monoclinic HfO2 in P21/c, Tc replacing Hf, net spin 1 μB at charge -2 and 0 μB at charge -3 / DD-r2SCAN (remark: one charge is never the lowest (negative U); a lower electronic state was found; the host also self-traps holes; such values missed their lab check) / vertical emission energy if radiative (hole capture at charge -3) 4.42 eV